DFT results

| compound | symmetry | functional | ΔH$_f$ [eV atom⁻¹] |
|---|---|---|---|
| Rb$_3$(OH)$_3$·2H$_2$O | Pm | r2SCAN | -1.30 |
| InSiTe$_3$ | R$\bar{3}$ | HSE06 | -0.30 |